DFT results

| crystal | space group | system | theory | result |
|---|---|---|---|---|
| TaW₄S₉Te | R3m, no. 160 | neutral vacant sulfur site (Va_{S}) (site 6 of 9), cell size N_atoms = 45 | optB88-vdW | D(E) averaged from about 0.4 eV below to about 0.4 eV above EF 0.129 states/eV per atom |
| NiIn2Te4 | I-4 | Sb substituting for Te, 1 in 20 | optPBE-vdW | D(E) averaged from about 0.4 eV below to about 0.4 eV above EF 0.710 states/eV per atom |
| Ti₃Mo₄RuN₈ | Cm, no. 8 | neutral oxygen interstitial defect (Oᵢ), cell size N_atoms = 32 | DFT (PBEsol) | D(E) averaged from about 0.4 eV below to about 0.4 eV above EF 0.344 states/eV per atom |
| γ-Nb₄N₃ | I4/mmm, no. 139 | hafnium substituting for niobium (Hf_{Nb}) (5-fold site), sublattice concentration 1/20 | HSE06 hybrid DFT | D(E) averaged from about 0.4 eV below to about 0.4 eV above EF 0.311 states/eV per atom |
| Zr₂Zn₃ | P4/mbm, no. 127 | neutral vacant zinc site (Va_{Zn}) (9-fold site), cell size N_atoms = 30 | DFT-LDA | D(E) averaged from about 0.4 eV below to about 0.4 eV above EF 0.616 states/eV per atom |
| VTe₅ | - | phosphorus substituting for tellurium (P_{Te}) (6-fold site) in a sheet, sublattice concentration 1/30 | DFT (PBEsol) | D(E) averaged from about 0.4 eV below to about 0.4 eV above EF 0.487 states/eV per atom; spin polarization around the Fermi energy 32.06 %; cell spin magnetic moment 5.494 μB; highest spin moment of any atom 1.158 μB |
| AgAuTe | C2/m | - | vdW-DF3-opt2 | D(E) averaged from about 0.4 eV below to about 0.4 eV above EF 0.215 states/eV per atom |
| B1 ScSe | - | rhenium substituting for scandium (Re_{Sc}), doped with 12.5% rhenium | r²SCAN+SOC | D(E) averaged from about 0.4 eV below to about 0.4 eV above EF 0.461 states/eV per atom |